Computed values

gray arsenic by PBEsol (remark: doubtful) => density of states within about 0.4 eV of the Fermi energy 0.118 states/eV per atom
Ta2Nb4CN2 (space group C2, No. 5) by PBEsol => density of states within about 0.4 eV of the Fermi energy 0.361 states/eV per atom
TaWSi4 (space group C2/m), Ti substituting for Ta, 1 in 6 by PBE => density of states within about 0.4 eV of the Fermi energy 0.261 states/eV per atom
Au3Ag (space group C2/m, No. 12), neutral interstitial hydrogen (H_i), 36-atom cell by r2SCAN => density of states within about 0.4 eV of the Fermi energy 0.254 states/eV per atom